transition-state theory on r²SCAN+rVV10 predicts that the reaction WCl5 → WCl5* (between the inhibitors) at a full inhibitor layer of bis(dimethylamino)dimethylsilane (bound by SiMe2(NMe2)2 → SiC4H12N* + C2H6N*; 1.3 per nm²) on W(110) (clean surface) (10 Pa gas pressure, 1.48 nm² cell) (remark: not checked against measurements; from a constrained structure, not a true saddle; the adsorbed precursor is ionized, so this holds only at about one per cell; the top may be a constrained point on the way into the layer; with estimated vibrations) has a log10 of net reaction events per site per second at 250 °C, disregarding competing reactions of 4.1, a log10 of net reaction events per site per second at 400 °C, disregarding competing reactions of 4.0 and a log10 of net reaction events per site per second at 550 °C, disregarding competing reactions of 4.0. r²SCAN+rVV10 gives the reaction Si-H* + Si2H6 → Si-SiH3* + SiH4 (ligand exchange on a hydrogen-ended surface) on Si(100)-(2×1), with one H on each dimer atom (1.18 nm² cell) (remark: not checked against measurements) an intrinsic activation energy (adsorbed state to transition state) of 2.19 eV, a TS energy relative to isolated reactants of 1.84 eV, an E_a,rev (from adsorbed products) of 2.30 eV and an overall kinetic barrier (largest E_later − E_earlier over all pairs of states, counting desorption) of 2.19 eV. HSE06 on r²SCAN+rVV10 geometries predicts that (Y, Ta) co-doped rutile TiO2 with 1 Y and 1 Ta on Ti sites in 8 formula units (lowest in energy of the arrangements tried, relaxed to σ_ij = 0, Cm space group) (remark: not checked against measurements) has a theoretical band gap E_g of 3.61 eV. rev-vdW-DF2//r²SCAN+rVV10 predicts that the ligand transfer Cl* + HCOOH → HCOO* + HCl, which hands HCOO to a top Co atom (originally bonded to 5 Cl) on CoCl2(10-14) (1.49 nm² cell) (remark: r2SCAN+rVV10 missed its lab check on barriers) has a barrier height measured from the adsorbed state of 0.93 eV, a transition state energy with respect to the separated reactants of 0.19 eV, an E_a,rev (from the adsorbed products) of 0.05 eV and an overall barrier height with desorption, max(E_j − E_i) for state j after state i of 1.06 eV. HSE06-D3(BJ)//r²SCAN+rVV10 with a CCSD(T) cluster correction gives the etch step (*O)2Si(CH3)2 + HF(g) + H2O(g) → (*O)2SiF(CH3) + CH4(g) + H2O(g) (HF replacing CH3, with H2O as the proton's relay) on amorphous SiO2 slab with 4.1 Si-bound CH3 groups per nm² of surface (fourfold-coordinated Si, initially 1.64/1.65 Å from its O neighbors and 1.84/1.85 Å from its C neighbors, 1.85 Å bond dissociates, 1.45 nm² simulation cell) (remark: not checked against measurements; may include the release of crowding strain; one patch of a glass that a learned potential made; one site of one small amorphous model) an E_rxn (non-interacting products minus non-interacting reactants) of -1.61 eV and a reaction energy from separated reactants to adsorbed products of -2.07 eV. LAK on r²SCAN geometries gives a Zn atom (neighbours O at 1.96, 2.03, 2.04 and 2.07 Å; nearest metal Zn at 3.05 Å; 2.4 Å from the defect) at interstitial H (charge +1; as a hydroxyl; nearest metals Zn at 2.4 Å, Zn at 2.4 Å, Zn at 2.6 Å, Zn at 2.8 Å and Zn at 2.8 Å) in a-Ga-Zn-O (cation ratio Ga:Zn = 1:5) (remark: such values missed their lab check; a learned potential made the glass; includes a lasting rearrangement of the glass) a zinc-67 quadrupolar coupling C_Q of 19.0 MHz and an electric field gradient asymmetry parameter of 0.68. rev-vdW-DF2 gives NH2 adsorbed on the Ni/Si-terminated NiSi(111) surface (remark: this method missed its lab check) a formation energy referenced to gas-phase NH3 and H2 of -1.04 eV. ωB97M-V/C-PCM//B3LYP-D4 predicts that the Si(NH2)3-NHSiH3 + H2O reaction in aqueous solution (Si–N cleavage, silicon nitride cluster model) (extra explicit H2O: 3, medium: pure water, mechanism: associative) (remark: this method missed its lab check; in ωB97M-V/SMD it lies below a neighboring minimum, so is no barrier from that side) has a ΔG(TS3, H transfer) vs. separated reactants at 25 °C of 35.5 kJ/mol. r2SCAN gives interstitial H (charge 0; as H on metal; nearest metals Zn at 1.8 Å, In at 2.4 Å, Zn at 2.5 Å, In at 2.9 Å and Ga at 3.2 Å) in low-density amorphous InGaZnO4 (5.53 g/cm³) (remark: not checked against measurements; a learned potential made the glass; this form is never the stable one in HSE06) an rms EPR linewidth ΔB_rms (whole pattern, In, Ga and H hyperfine structure) of 21.4 mT, a residual In, Ga and H hyperfine-induced ESR width without the dominant nucleus (SD of the full spectrum about its centre) of 11.5 mT and a normalized participation ratio of the spin density (~170-atom cell) of 0.028. transition-state theory on r²SCAN+rVV10 gives the reaction NH2* + CF3COOH → O2CCF3* + NH3 on amorphous Si3N4 with surface densities of 4.3 NH2 and 4.3 NH per nm² (10 Pa gas pressure, 1.16 nm² cell) (remark: this method missed its lab check on sticking probabilities; its edge-sharing tetrahedra may be unusually reactive; one patch of a glass that a learned potential made; the slab has a lower form) an Arrhenius activation energy at 250 °C, relative to the adsorbed state of 0.64 eV, a log10 of the first-order pre-exponential factor for reaction of the adsorbed species in s⁻¹ at 250 °C of 12.6, a log10 of the forward rate constant from the adsorbed state (s⁻¹) at 250 °C of 6.4, a common logarithm of the rate coefficient for the reverse process (per second) at 250 °C of 2.5 and a log10 of the reactive sticking coefficient at 250 °C of -2.5. r2SCAN gives an In atom (neighbours O at 2.12, 2.16, 2.17 and 2.26 Å; nearest metal In at 3.16 Å; 1.87 Å from the defect) with the most spin in its sphere at an O vacancy (charge +1; the missing O was bonded to 2 In and 1 Ga; nearest metals In at 1.9 Å, Ga at 2.2 Å, In at 2.2 Å, Zn at 3.8 Å and In at 3.9 Å) in non-crystalline In–Ga–Zn oxide with [In]:[Ga]:[Zn] = 2:1:1 (remark: not checked against measurements; a learned potential made the glass; this method's Ga and In couplings were 30 to 70% too small in two measured radicals; the isotropic part lacks core polarization; this form is never the stable one in HSE06) an isotropic hyperfine parameter a for In-115 of 3546 MHz, a principal hyperfine parameter A_ii of ¹¹⁵In (smallest in magnitude) of 3445 MHz, a principal value of A(¹¹⁵In) with the second-largest magnitude of 3449 MHz and a ¹¹⁵In hyperfine interaction along the principal axis of strongest coupling of 3742 MHz. ωB97X-D3(BJ) predicts that gaseous TiCp(OH)3⁻ (doublet, anion of: (cyclopentadienyl)trihydroxotitanium) has a minimum Hirshfeld spin population ρ_s of an individual OH ligand of 0.00 and a max Hirshfeld ρ_spin (one OH ligand) of 0.04. PBEsol + transition-state theory with r²SCAN vibrations gives a Si-site vacancy (V_Si) in orthorhombic Rh2Si (Pnma) (remark: the same calculation in r2SCAN missed its lab check on diffusion in compounds; a lower path may exist) a log10(D_defect,b / cm² s⁻¹) at 300 °C of -26.1. ωB97M-V//ωB97X-D3(BJ) predicts that gaseous Fe(acac)2 (name: bis(acetylacetonato)iron) (remark: not checked against measurements; spin-contaminated) has an adiabatic electron affinity of 0.08 eV. optB88-vdW//rev-vdW-DF2 gives N2* on O-precovered Rh(111), 9.9 O nm⁻² (1.01 nm² of surface per periodic cell) (remark: the same calculation in rev-vdW-DF2 missed its lab check on clean surfaces; the search may have missed a lower arrangement of the layer; it binds differently on the clean surface) an E_ads − E_ads(clean surface), positive if weaker of 0.44 eV. ωB97X-D3(BJ) gives gaseous GeH2(NHMe2)⁻ (doublet, in loosely held pieces, anion of: (dimethylamine)dihydridogermanium) a zero-point energy of 2.843 eV.